DFT results

compound  case  theory  remark  solute segregation energy at the fracture surface, lowest-energy site of both surfaces, relative to a substitutional site in bulk Cu (negative means attraction to the surface) [eV]
Ni at the Σ13 (320)[001] symmetric tilt grain boundary in fcc Cu  Γ = 1/0.69 atoms/nm²  r2SCAN  not checked against measurements  0.01